Simulation summary

We ran DFT-r2SCAN on Sc₂Ge₃ (No. 71) and found that its Δa/a_0 in percent at a ΔV/V_0 of 1% is 0.28, its per cent change in b-axis length for a unit-cell volume change of 1 per cent is 0.44 and its percent change in lattice parameter c per 1% change in volume is 0.28. When α-Hf is calculated with DFT-r2SCAN, the Δa/a_0 in percent at a ΔV/V_0 of 1% is 0.34 and the percent change in lattice parameter c per 1% change in volume is 0.33. When melilite-type Ba₂ZnGe₂O₇ is calculated with DFT-r2SCAN, the Δa/a_0 in percent at a ΔV/V_0 of 1% is 0.32 and the percent change in lattice parameter c per 1% change in volume is 0.37. When 1T-ZrTe2 (P-3m1) is calculated with r2SCAN+rVV10, the Δa/a_0 in percent at a ΔV/V_0 of 1% is 0.21 and the percent change in lattice parameter c per 1% change in volume is 0.59. When ThZn2 (P6/mmm) is calculated with DFT-r2SCAN, the Δa/a_0 in percent at a ΔV/V_0 of 1% is 0.14 and the percent change in lattice parameter c per 1% change in volume is 0.72. When Sr₆YAl(BO₃)₆ (No. 148) is calculated with DFT-r2SCAN, the Δa/a_0 in percent at a ΔV/V_0 of 1% is 0.40 and the percent change in lattice parameter c per 1% change in volume is 0.20. When Zn₂SiO₄ (No. 122) is calculated with DFT-r2SCAN, the Δa/a_0 in percent at a ΔV/V_0 of 1% is 0.34 and the percent change in lattice parameter c per 1% change in volume is 0.31. When Pb₂ZrTiO₆ (No. 160) is calculated with DFT-r2SCAN, the Δa/a_0 in percent at a ΔV/V_0 of 1% is 0.28 and the percent change in lattice parameter c per 1% change in volume is 0.45.